{"formula": "TaS2", "sg": "R-3m", "case": "O substituting for S, 5.56% O", "xc": "optB88-vdW", "remark": "doubtful: a reported test of magnetic order or of stability may not show what is said of it", "mean density of states in a window of roughly ±0.4 eV centred on E_F [states/eV per atom]": 0.388}
{"formula": "y-YDS", "case": "Se-on-O substitution (Se_O) (site 5 of 5), 1 in 28", "xc": "MACE-MPA-0 (machine-learned potential)", "substitution energy [eV]": 4.89}
{"formula": "Rb2LiRhH6", "sg": "P-3m1", "case": "neutral Li vacancy, 60-atom cell", "xc": "DFT (PBEsol)", "total spin magnetic moment of the cell [μB]": 1, "maximum atom-resolved spin moment [μB]": 0.163}
{"formula": "HgPdCs2Cl6", "sg": "No. 139", "case": "(100) surface, 14.8 Å film", "xc": "TASK", "E_vac − E_CBM [eV]": 4.44}
{"formula": "sodium trifluorocuprate", "sg": "No. 62", "xc": "HSE06 hybrid DFT", "mean atomic volume [Å3/atom]": 12.0}
{"formula": "Ti3VS8", "sg": "Immm", "xc": "HSE06 hybrid DFT", "remark": "doubtful: it includes the strain energy of another functional's geometry", "formation energy from the elements [eV per atom]": -1.20}
{"formula": "barium dysprosium niobate", "sg": "No. 225", "case": "Sb-on-Nb substitution (Sb_Nb), 1 in 4", "xc": "DFT (PBEsol)", "lattice parameter a [Å]": 8.412, "⟨d_NN⟩ (dopant site, 6-fold coordination) [Å]": 1.999, "change in average atomic volume [%]": -0.022}
{"formula": "Nb2O2F3", "sg": "No. 15", "xc": "r2SCAN meta-GGA", "calculated E_g [eV]": 0.00}
{"formula": "MgSn2O5", "sg": "Cmc21", "case": "neutral O vacancy (site 3 of 5), 32-atom cell, from the pure elements", "xc": "DFT (PBEsol)", "E_f [eV]": 4.02}
{"formula": "Nb10Ti", "sg": "No. 12", "case": "(001) surface, 6.2 Å film", "xc": "HSE06 hybrid DFT", "calculated E_g [eV]": 0.00}
{"formula": "Hf3Ge2", "sg": "No. 127", "case": "(101) surface, 4.9 Å film", "xc": "r2SCAN meta-GGA", "mean density of states in a window of roughly ±0.2 eV centred on E_F [states/eV per atom]": 0.749}
{"formula": "RhCsSe2", "sg": "No. 164", "case": "(11-20) surface, 5.8 Å film", "xc": "r2SCAN meta-GGA", "WF [eV]": 3.13}
{"formula": "Bi3ScSb2Te9", "sg": "No. 156", "case": "neutral Sb-on-Bi antisite (Sb_Bi) (site 3 of 3), 45-atom cell", "xc": "M08-HX", "calculated largest E_g near the Fermi energy [eV]": 2.967, "calculated highest occupied to lowest unoccupied eigenvalue gap [eV]": 2.967}
{"formula": "Heusler ScPd2In", "sg": "Fm-3m", "case": "(110) surface, 9.2 Å film", "xc": "r2SCAN meta-GGA", "average nearest-neighbor distance [Å]": 2.724, "slab thickness between the outermost nuclei [Å]": 7.162, "minimum nearest-neighbour distance [Å]": 2.659}
{"formula": "Y2Ga6As7N", "sg": "Amm2", "xc": "DFT (PBEsol)", "mean atomic volume [Å3/atom]": 21.3}
{"formula": "Mo5W2Nb", "sg": "No. 139", "case": "neutral Nb vacancy defect (Vac_Nb), 32-atom cell, from the pure elements", "xc": "MACE-MPA-0 (machine-learned potential)", "E_f [eV]": 3.84}
{"formula": "SnSbSe3", "sg": "No. 148", "xc": "PET-OMAD-S+D3(BJ) (machine-learned potential)", "single-crystal elastic constant C44 [GPa]": 18.22, "highest Γ-point phonon frequency of the simulation cell [1/cm]": 225.3, "VRH Poisson's ratio": 0.320}
{"formula": "Y5CS5", "sg": "No. 12", "case": "(100) surface, 17.2 Å film", "xc": "r²SCAN+rVV10", "remark": "doubtful: it includes the strain energy of another functional's geometry", "γ_surf [J m-2]": 1.54}
{"formula": "ordered Cd0.8Zn0.2S0.8Te0.2", "sg": "No. 160", "case": "(11-20) surface, 8.3 Å film", "xc": "r²SCAN+D3(BJ)", "VBM depth below vacuum [eV]": 5.86}
{"formula": "CsLaTe2", "sg": "R3m", "xc": "HSE06 hybrid DFT", "calculated E_g [eV]": 2.36}
{"formula": "ReTaSi", "sg": "No. 157", "case": "Nb-on-Ta substitution (Nb_Ta), 1 in 9", "xc": "r²SCAN+SOC", "mean density of states in a window of roughly ±0.4 eV centred on E_F [states/eV per atom]": 0.532}
{"formula": "Zn3RuCa2", "sg": "No. 166", "xc": "DFT-LDA", "mean density of states in a window of roughly ±0.4 eV centred on E_F [states/eV per atom]": 0.515}
{"formula": "Nb4VC5", "sg": "C2/m", "case": "(110) surface, 11.8 Å film", "xc": "HSE06 hybrid DFT", "calculated E_g [eV]": 0.00}
{"formula": "MoTa4", "sg": "No. 139", "case": "(001) surface, 8.2 Å film", "xc": "DFT (PBEsol)", "mean density of states in a window of roughly ±0.2 eV centred on E_F [states/eV per atom]": 0.944}
{"formula": "PbCuF6", "sg": "No. 148", "case": "(11-20) surface, 10.8 Å film", "xc": "DFT-LDA", "remark": "doubtful: a missing or small moment may come from starting with too little spin, or none", "mean density of states in a window of roughly ±0.2 eV centred on E_F [states/eV per atom]": 0.586, "maximum atom-resolved spin moment [μB]": 0.000}
{"formula": "Pt2CuZn", "sg": "R-3m", "case": "(11-20) surface, 6.9 Å film", "xc": "optB88-vdW", "mean density of states in a window of roughly ±0.2 eV centred on E_F [states/eV per atom]": 0.659}
{"formula": "PbCsAs", "sg": "No. 160", "case": "(010) surface, 6.5 Å film", "xc": "r²SCAN+rVV10", "E_vac − E_CBM [eV]": 2.53}
{"formula": "Hg2Ca3AsP3", "sg": "No. 8", "xc": "HSE06 hybrid DFT", "mixing enthalpy with respect to C2/m Ca3Hg2As4 and C2/m Ca3Hg2P4 [meV per atom]": 8.749}
{"formula": "ordered TlCl0.6Br0.4", "sg": "No. 12", "xc": "r2SCAN meta-GGA", "formation energy from the elements [eV per atom]": -1.11}
{"formula": "ZnPd3Ca2", "sg": "No. 166", "case": "Sr-on-Ca substitution (Sr_Ca), 1 in 8", "xc": "r²SCAN+SOC", "substitution energy [eV]": 0.33}
{"formula": "BeCN2", "sg": "No. 119", "case": "(100) surface, 11.8 Å film", "xc": "DFT (PBEsol)", "VBM depth below vacuum [eV]": 6.10}
{"formula": "Cu4Ni2Y", "sg": "No. 139", "xc": "MACE-MPA-0 (machine-learned potential)", "G_Hill [GPa]": 43.57, "modulus of elasticity (Hill average) [GPa]": 115.9, "single-crystal elastic constant C11 [GPa]": 148.1, "single-crystal elastic constant C12 [GPa]": 113.0, "single-crystal elastic constant C13 [GPa]": 69.81, "single-crystal elastic constant C33 [GPa]": 222.8}